Simulation summary

Compound & Space group & Method & Result \\
\hline
Mn3SiS2F6 & C2 & r²SCAN+U shifted to the HSE06 gap & refractive index at 589 nm (at 15° from a) 1.85; refractive index at 589 nm (at 11° from b) 1.87; refractive index at 589 nm (nearly perpendicular to the ab plane) 1.96 \\
BaSrSi2 & #38 & r2SCAN & electrons per atom (filled shells, Ba 5p) 6.0; band centre from the Fermi level (filled shells, Ba 5p) -13.96 eV; electrons per atom (filled shells, Si 3p) 3.6; band centre from the Fermi level (filled shells, Si 3p) -2.42 eV \\